DFT results

At the r2SCAN meta-GGA level, Mg₄Au₅Bi in #123 shows a Re εr at 633 nm wavelength of -23 and an optical dielectric constant (imaginary part, 633 nm) of 18.
At the r2SCAN meta-GGA level, Fe₂Co₃Ir₂ in #12 shows a computed bandgap energy of 0.00 eV.
According to r2SCAN meta-GGA, YMgPd₂As₂ in #194 has a cell volume per atom of 18.2 Å^3/atom.
According to r2SCAN meta-GGA, BaCaCuSi₃ in #69 has an interband part of Im ε(ω) at a photon energy of 0.5 eV of 9.6, an interband part of Im ε(ω) at a photon energy of 0.75 eV of 9.7, an interband part of Im ε(ω) at a photon energy of 1 eV of 20, an interband part of Im ε(ω) at a photon energy of 1.25 eV of 14, an interband part of Im ε(ω) at a photon energy of 1.5 eV of 13 and an interband part of Im ε(ω) at a photon energy of 2 eV of 12.
At the r2SCAN meta-GGA level, YNi₂Ga₃ in #191 shows an yttrium 4d density of states at the Fermi energy per eV per yttrium atom of 0.65, a nickel 3d density of states at the Fermi energy per eV per nickel atom of 0.68, a gallium 4s density of states at the Fermi energy per eV per gallium atom of 0.023 and a gallium 4p density of states at the Fermi energy per eV per gallium atom of 0.38.
At the r2SCAN meta-GGA level, RbBeTiS₃ in #63 shows a net spin moment of 0.17 μB per atom.
At the r2SCAN meta-GGA level, SrCoZnGa₂ in #123 shows a bulk modulus B of 73 GPa.
At the r2SCAN+rVV10 level, Tl₂PtI₅ in #69 shows an absorption cross section per unit volume of a small sphere in water from 400 to 700 nm of 6.5 μm²/μm³ and an absorption cross section per unit volume of a small sphere in water from 700 to 1350 nm of 9.1 μm²/μm³.